- cubic tantalum (space group Im-3m), Zn randomly substituted for Ta, 12.0 for every 100 atomic sites of the perfect crystal: r²SCAN on PBEsol geometries DOS at E_F 0.97 states/(eV atom)
- orthorhombic zirconium disilicide (space group Cmcm), self-supporting film (orientation (110), thickness 0.84 nm), atomic layers: 14, termination: Si on both faces, as-cut spacing to next Si layer: 0.37 Å: DFT-r2SCAN DOS at E_F 0.356 states/(eV atom)
- cubic osmium monosilicide (space group Pm-3m), freestanding nanowire (growth direction [110], diameter 1.18 nm), 36 atoms per unit cell, composition Os18Si18: PBEsol on rescaled r²SCAN geometries (remark: functionals differ widely on its moments; its moments gain little, and may vanish with more k-points) DOS at E_F 0.915 states/(eV atom)
- cubic rhodium (space group Fm-3m), Zn randomly substituted for Rh, 2.9 for every 100 atomic sites of the perfect crystal: DFT-PBEsol DOS at E_F 1.2 states/(eV atom)
- Nb (space group Im-3m), free-standing 1.82 nm thick (111) film, 19 atomic layers: PBEsol + non-self-consistent spin-orbit coupling on rescaled r²SCAN geometries (remark: functionals differ widely on its moments) DOS at E_F 1.37 states/(eV atom)
- tetragonal ditantalum silicide (space group I4/mcm), freestanding nanowire (growth direction [110], diameter 0.84 nm), 30 atoms per unit cell, composition Ta20Si10: RPBE on rescaled r²SCAN geometries (remark: partly reconstructed from the ideal cut) DOS at E_F 0.565 states/(eV atom)
- cubic ruthenium aluminide (space group Pm-3m), Ti randomly substituted for Al, 12% of Al sites, equivalent to 6.1 per 100 total lattice sites: r²SCAN on PBEsol geometries DOS at E_F 0.74 states/(eV atom)
- orthorhombic nickel monosilicide (space group Pnma), Ti randomly substituted for Ni, 24% of Ni sites, equivalent to 12.0 per 100 total lattice sites: DFT-PBEsol (remark: the lattice partly rebuilt itself on relaxing; a cell changed shape, which a film might not allow) DOS at E_F 0.46 states/(eV atom)
- hexagonal Al-Y compound Al3Y (space group P63/mmc), disorder due to antisite defects, long-range order parameter S = 0.00, with 1 fully ordered and 0 fully disordered: DFT-PBEsol (remark: the lattice partly rebuilt itself on relaxing; a cell changed shape, which a film might not allow) DOS at E_F 0.51 states/(eV atom), ΔE per atom with respect to the ideal crystal 0.212 eV atom⁻¹
- MoSi2 (space group I4/mmm), free-standing 2.94 nm thick (110) film, 13 atomic layers, with 5.6 F atoms/nm² adsorbed in an ordered layer on the top face: PBEsol on rescaled r²SCAN geometries N(E_F) per atom of the conductor 0.195 states/(eV atom)
- cubic tungsten (space group Im-3m), Rh randomly substituted for W, 12.0 for every 100 atomic sites of the perfect crystal: r²SCAN on PBEsol geometries DOS at E_F 0.65 states/(eV atom)